Simulation summary

crystal & space group & case & functional & remark & result \\
\hline
AuAg$_{4}$Zn$_{4}$(110) slab & I4/mmm, tetragonal & 18.6 Å thick & PBEsol & - & surface formation energy 1.10 J/m2 \\
Hf$_{5}$ZrVN$_{7}$ & R3m, rhombohedral & - & PBEsol & not the ground state; doubtful & a 3.161 Å; c 53.64 Å \\
Ti4GeC2P & P-6m2 & neutral C vacancy, 32-atom cell & r2SCAN+D3(BJ) & - & DOS near E$_{F}$ (about ±0.4 eV) 0.440 states/eV per atom \\
Ti4WGe3 & C2/c & - & r²SCAN & - & DOS near E$_{F}$ (about ±0.4 eV) 0.675 states/eV per atom \\
Au$_{4}$InBi & Cmcm, orthorhombic & - & PBEsol & doubtful: it relaxed to a cell whose proportions differ from the given one's by over 8% & compression modulus 107 GPa \\
In$_{2}$Ga$_{4}$Te$_{5}$Se & Cm, monoclinic & - & LDA & - & harmonic average of the effective mass of holes over crystal directions 0.282 m_e \\
Co$_{2}$Ni$_{3}$Si$_{10}$ & I4/mmm, tetragonal & - & r²SCAN & - & DOS near E$_{F}$ (about ±0.4 eV) 0.155 states/eV per atom \\
Ti$_{2}$TaNb$_{3}$Mn$_{6}$ & I4mm, tetragonal & - & MACE-MPA-0 (machine-learned potential) & - & E$_{f}$ -0.24 eV/atom \\